Computed values

compound, case, functional, remark, transition level above valence band of InAs (0/-1) [eV], transition level above valence band of InAs (-1/-2) [eV]
In vacancy close to the interface between HfO2 and the In-terminated InAs(001) surface, "3.5 Å into the InAs from interface 2, the lower cation-terminated (001) face of InAs against HfO2, at a site bonded to 4 As", TASK, one site in one model; one charge is only metastable; not converged with the cell's size; the same calculation in HSE06 missed its lab check, -0.08, 0.69